{"formula": "BaSr3Sn4O12", "sg": "Pmm2", "xc": "HSEsol", "remark": "doubtful: it includes the strain energy of another functional's geometry", "energy of mixing from SrSnO3 and BaSnO3 in the Imma structure [meV/atom]": 9.098}